Computed values

ωB97M-V//ωB97X-D3(BJ) predicts that gaseous TaMe2⁻ (triplet, anion of: dimethyltantalum) (remark: the singlet is spin-contaminated, so the true gap is probably about twice this; a ground state's spin is unsure) has a singlet–triplet electronic energy gap (ES − ET) of 0.32 eV. PBE0-D3(BJ)//ωB97X-D3(BJ) gives gaseous WOBr2 (name: dibromooxotungsten) (remark: the singlet is spin-contaminated, so the true gap may differ much; a ground state's spin is unsure) a singlet–triplet electronic energy gap (ES − ET) of 0.17 eV. ωB97M-V//ωB97X-D3(BJ) gives gaseous MoCl2Br2 (name: dibromodichloromolybdenum) (remark: the singlet is spin-contaminated, so the true gap is probably about twice this) a singlet–triplet electronic energy gap (ES − ET) of 0.32 eV. PBE0-D3(BJ)//ωB97X-D3(BJ) predicts that gaseous MoCl4(OiPr)⁻ (triplet, anion of: tetrachloro(isopropoxo)molybdenum) (remark: the singlet is spin-contaminated, so the true gap is probably about twice this) has a singlet–triplet electronic energy gap (ES − ET) of 0.35 eV. PBE0-D3(BJ)//ωB97X-D3(BJ) gives gaseous PbF⁻ (triplet, anion of: lead monofluoride) (remark: the singlet is spin-contaminated, so the true gap is probably about twice this) a singlet–triplet electronic energy gap (ES − ET) of 0.23 eV. ωB97M-V//ωB97X-D3(BJ) predicts that gaseous MoCl3I (name: trichloroiodomolybdenum) (remark: the singlet is spin-contaminated, so the true gap is probably about twice this) has a singlet–triplet electronic energy gap (ES − ET) of 0.32 eV. r2SCAN-D4//ωB97X-D3(BJ) gives gaseous WO(NMe2)⁻ (triplet, anion of: (dimethylamido)oxotungsten) (remark: the singlet is spin-contaminated, so the true gap is probably about twice this; a ground state's spin is unsure) a singlet–triplet electronic energy gap (ES − ET) of -0.02 eV. B2GP-PLYP-D3(BJ)//ωB97X-D3(BJ) gives gaseous MoCl4(NMe2)⁻ (triplet, anion of: tetrachloro(dimethylamido)molybdenum) (remark: the singlet is spin-contaminated, so the true gap is probably about twice this) a singlet–triplet electronic energy gap (ES − ET) of 0.37 eV. PBE0-D3(BJ)//ωB97X-D3(BJ) predicts that gaseous WOI2 (name: diiodooxotungsten) (remark: the singlet is spin-contaminated, so the true gap may differ much) has a singlet–triplet electronic energy gap (ES − ET) of 0.23 eV. B2GP-PLYP-D3(BJ)//ωB97X-D3(BJ) gives gaseous W(O)Me⁺ (triplet, cation of: methyloxotungsten) (remark: the singlet is spin-contaminated, so the true gap is probably about twice this) a singlet–triplet electronic energy gap (ES − ET) of 0.28 eV. B2GP-PLYP-D3(BJ)//ωB97X-D3(BJ) gives gaseous Hf(O)H⁺ (triplet, rearranged, cation of: hydridooxohafnium) a singlet–triplet electronic energy gap (ES − ET) of -0.01 eV. r2SCAN-D4//ωB97X-D3(BJ) predicts that gaseous RhOF (name: fluorooxorhodium) (remark: the singlet is spin-contaminated, so the true gap is probably about twice this) has a singlet–triplet electronic energy gap (ES − ET) of 0.00 eV.